Simulation summary

DD-PBE0 gives interstitial O2 in low-density a-InGaZnO4 (5.24 g/cm³) (void-adjacent site average) (remark: a learned potential made the glass; not checked against measurements; only 4 of 8 sites gave a value; it may sooner change its charge at most sites; a lower hop is often missed; one hop doesn't show how mobile it is; the sites that gave a value needn't be typical) a minimum energy barrier for one O2 hop to another site at charge 0 of 2.03 eV.